{"formula": "triclinic Sr₆Ta₂O₁₁", "sg": "P1", "xc": "r²SCAN", "electronic permittivity": 3.62, "ionic permittivity": 11.4, "refractive index": 1.90, "birefringence": 0.021, "reflectance below the gap": 0.097, "electronic polarisability [Å³ per formula unit]": 32.7}
{"formula": "tilasite (CaMg(AsO₄)F)", "case": "at T = 300 K", "xc": "r²SCAN", "median free path (heat carriers) [nm]": 3.5, "median speed (heat carriers) [km/s]": 2.8, "median lifetime (heat carriers) [ps]": 1.3}